Crystal	Symmetry	System	Theory	Density of states within about 0.4 eV of the Fermi level [states/eV per atom]
SrAg9Zn3	P-1	neutral vacant Ag site (Va(Ag)) (12-fold site), 26-atom cell	r2SCAN meta-GGA	0.327
Ti2Rh	I4/mmm	Au substituting for Ti, 1 in 18	rMS-RPBEl	0.726
PdNi3N	C2/m	-	DFT-LDA	1.263
W6P5N	P-62m	-	rSCAN	0.431